LiNaTe (#62) was studied in DFT-LDA, where its calculated widest DOS gap near the Fermi level EF equals 2.227 eV and its calculated HOMO-LUMO gap equals 2.227 eV.

Within r2SCAN0, In substituting for Ga (site 3 of 7) in Ga7P5Sb2 (Cm) (1 in 21) is found to have a calculated widest DOS gap near the Fermi level EF of 1.443 eV and a calculated HOMO-LUMO gap of 1.443 eV.